First-principles data

[DD-r2SCAN] wurtzite gallium(III) nitride [No. 186], technetium-on-gallium substitution, net spin moment: 2 μB for charge +2, 1 μB for charge +1: offset ΔQ of the potential energy curve minima for charge states +2 and +1 = 1.37 amu^½ Å, maximum atomic displacement between charge states +2 and +1 = 0.08 angstrom
[DFT (r2SCAN)] Si-I, Ta interstitial (Ta_{i}), total magnetic moment 3 μB for q = +2 and 2 μB for q = +1 (remark: the spin is unsure): offset ΔQ of the potential energy curve minima for charge states +2 and +1 = 0.85 amu^½ Å, maximum atomic displacement between charge states +2 and +1 = 0.05 angstrom
[DD-r2SCAN] corundum (Al2O3), Pd substitutional on Al (PdAl), total magnetic moment 1 μB for q = -2 and 0 μB for q = -3: offset ΔQ of the potential energy curve minima for charge states -2 and -3 = 5.76 amu^½ Å, maximum atomic displacement between charge states -2 and -3 = 0.53 angstrom
[DFT (r2SCAN)] monoclinic ZrO2 [P2_1/c], Hg substitutional on Zr (HgZr), total magnetic moment 1 μB for q = -3 and 0 μB for q = -4 (remark: one charge is never the lowest (negative U); it has rearranged away from the named sites): offset ΔQ of the potential energy curve minima for charge states -3 and -4 = 6.33 amu^½ Å, maximum atomic displacement between charge states -3 and -4 = 0.41 angstrom
[DD-r2SCAN] β-Si3N4 [P63/m], Ta on Si's site, net spin 1 μB at charge -2 and 0 μB at charge -3: offset ΔQ of the potential energy curve minima for charge states -2 and -3 = 6.34 amu^½ Å, maximum atomic displacement between charge states -2 and -3 = 0.82 angstrom
[DFT (r2SCAN)] monoclinic HfO2 [P2_1/c], Ru substitutional on Hf (RuHf), total magnetic moment 2 μB for q = 0 and 1 μB for q = -1: offset ΔQ of the potential energy curve minima for charge states 0 and -1 = 1.48 amu^½ Å, maximum atomic displacement between charge states 0 and -1 = 0.09 angstrom
[hybrid DFT (HSE06)] low quartz (SiO2), Cd substitutional on Si (CdSi), total magnetic moment 1 μB for q = -1 and 0 μB for q = -2: offset ΔQ of the potential energy curve minima for charge states -1 and -2 = 5.94 amu^½ Å, maximum atomic displacement between charge states -1 and -2 = 0.45 angstrom
[HISS] 4H-SiC, As-vacancy pair (AsSi–VC), hh configuration (C at an h site, Si at an h site), magnetic moment 1 μB in charge state +2 and 0 μB in charge state +1: offset ΔQ of the potential energy curve minima for charge states +2 and +1 = 1.50 amu^½ Å, maximum atomic displacement between charge states +2 and +1 = 0.14 angstrom
[hybrid DFT (HSE06)] interstitial H near the interface of Al2O3 on As-terminated In0.5Ga0.5As(001), in In0.5Ga0.5As, 1.3 Å from interface 2 (lower As-terminated In0.5Ga0.5As(001) face/Al2O3), bonded to 1 As for q = +1 and 1 As for q = -1 (remark: one site in one model; one charge is only metastable; not converged with the cell's size; this method missed its lab check; includes rebonding): total mass-weighted displacement, +1/-1 = 22.6 amu^½ Å
[hybrid DFT (HSE06)] interstitial H near the interface of amorphous Al2O3 on β-Ga2O3(-201), 0.0 Å into the β-Ga2O3 from interface 2, bonded to 1 O at charge +1, bonded to 1 Ga at charge -1 (remark: one site in one model; its depth differs with its charge; this method missed its lab check; includes rebonding): total mass-weighted displacement, +1/-1 = 6.3 amu^½ Å
[hybrid DFT (HSE06)] sinoite (Si2N2O), vacant Si site (VSi), total magnetization (μB): 1 for q = -1, 0 for q = -2, metastable minimum for q = -1 (remark: one charge is never the lowest (negative U)): offset ΔQ of the potential energy curve minima for charge states -1 and -2 = 1.47 amu^½ Å, maximum atomic displacement between charge states -1 and -2 = 0.13 angstrom
[DFT (r2SCAN)] InGaZnO4 [P2/m], Se substitutional on O (SeO), cation-ordered structure, O site coordinated by 1 Ga + 3 In, average distance 2.15 Å, total magnetic moment 0 μB for q = +6 and 1 μB for q = +5, metastable configuration for q = +6 (remark: it has rearranged away from the named sites; the same atoms are lower as another defect; one charge is never the lowest (negative U); an unsure charge correction; one charge would lose its carrier to a band): offset ΔQ of the potential energy curve minima for charge states +6 and +5 = 7.66 amu^½ Å, maximum atomic displacement between charge states +6 and +5 = 0.83 angstrom
[hybrid DFT (HSE06)] near-interface O vacancy in SiO2/Si(001), 0.2 Å into the Si from interface 2, Si coordination 2 (remark: one site in one model; one charge is only metastable; this method missed its lab check; includes rebonding): total mass-weighted displacement, +2/0 = 9.2 amu^½ Å
[HISS] monoclinic Ga2O3, N substitutional on O (NO), O site in a shell of 3 Ga, mean radius 1.91 Å, charge states +3 and +2 with net moments of 0 μB and 1 μB respectively, the +3 state being metastable (remark: one charge is never the lowest (negative U); a lower electronic state was found): offset ΔQ of the potential energy curve minima for charge states +3 and +2 = 3.10 amu^½ Å, maximum atomic displacement between charge states +3 and +2 = 0.22 angstrom
[DD-r2SCAN] C [Fd-3m], Ni substitutional (NiC), total magnetic moment 1 μB for q = +1 and 2 μB for q = 0 (remark: the spin is unsure): offset ΔQ of the potential energy curve minima for charge states +1 and 0 = 0.88 amu^½ Å, maximum atomic displacement between charge states +1 and 0 = 0.09 angstrom
[hybrid DFT (HSE06)] interstitial O near the interface of amorphous HfO2 on amorphous In3GaZn2O8, 2.8 Å into the amorphous HfO2 from interface 1, bonded to 3 Hf + 1 O at charge +2, bonded to 3 Hf at charge -2 (remark: one site in one model; one charge is only metastable; the glass itself may hold the carrier; the defect moves or rebonds away from this site; this method missed its lab check; includes rebonding): total mass-weighted displacement, +2/0 = 10.4 amu^½ Å
[DD-r2SCAN] HfZrO4 [Pc], Mn substitutional on Hf (MnHf), total magnetic moment 2 μB for q = +1 and 3 μB for q = 0 (remark: the spin is unsure; may be a broken-symmetry spin state): offset ΔQ of the potential energy curve minima for charge states +1 and 0 = 3.26 amu^½ Å, maximum atomic displacement between charge states +1 and 0 = 0.18 angstrom
[HISS] zinc-blende SiGe [F-43m], interstitial Ge (Ge_{i}), ordered alloy, total magnetic moment 0 μB for q = +2 and 1 μB for q = +1 (remark: one charge is never the lowest (negative U)): offset ΔQ of the potential energy curve minima for charge states +2 and +1 = 1.82 amu^½ Å, maximum atomic displacement between charge states +2 and +1 = 0.08 angstrom
[hybrid DFT (HSE06)] oxygen vacancy (V_O) close to the interface between amorphous HfO2 and amorphous SiO2, 0.3 Å from interface 1 in a-HfO2, coordinated by 1 Hf and 1 Si (remark: one site in one model; a lower structure may be missing; this method missed its lab check; includes rebonding): total mass-weighted displacement, +2/0 = 15.4 amu^½ Å
[hybrid DFT (HSE06)] interstitial O near the interface of amorphous HfO2 on amorphous InGaZnO4, 1.8 Å into the amorphous HfO2 from interface 1, bonded to 3 Hf at charge +2, bonded to 1 Ga + 2 Hf + 1 In at charge -2 (remark: one site in one model; the defect moves or rebonds away from this site; not converged with the cell's size; this method missed its lab check; includes rebonding): total mass-weighted displacement, +2/0 = 21.5 amu^½ Å
[hybrid DFT (HSE06)] interstitial H near the interface of monoclinic ZrO2(001) on amorphous SiO2, 4.7 Å into the monoclinic ZrO2 from interface 1, bonded to 1 O at charge +1, bonded to 3 Zr at charge -1 (remark: one site in one model; this method missed its lab check; includes rebonding): total mass-weighted displacement, +1/-1 = 5.3 amu^½ Å
[hybrid DFT (HSE06)] MgO [Fm-3m], P substitutional on O (PO), total magnetic moment 0 μB for q = +3 and 1 μB for q = +2 (remark: it has rearranged away from the named sites; one charge is never the lowest (negative U)): offset ΔQ of the potential energy curve minima for charge states +3 and +2 = 8.99 amu^½ Å, maximum atomic displacement between charge states +3 and +2 = 1.13 angstrom
[DD-r2SCAN] α-Ge, Ni substitutional (NiGe), total magnetic moment 2 μB for q = 0 and 1 μB for q = -1 (remark: the spin is unsure): offset ΔQ of the potential energy curve minima for charge states 0 and -1 = 3.32 amu^½ Å, maximum atomic displacement between charge states 0 and -1 = 0.17 angstrom